Simulation summary

crystal, space group, case, functional, density of states within about 0.2 eV of the Fermi energy [states/eV per atom]
hexagonal HfMoN₂, P6̄m2, "(112̄0) face, 7.3 Å film", r²SCAN, 0.548